Simulation summary

[r2SCAN+rVV10] CO₂ on a free-standing MoS₂ monolayer, molecular adsorption, coverage 0.72 nm⁻²: closest-contact distance between adsorbate C and surface S atoms not bonded to each other = 3.42 Å, largest change in C-O bond length on adsorption = 0.001 Å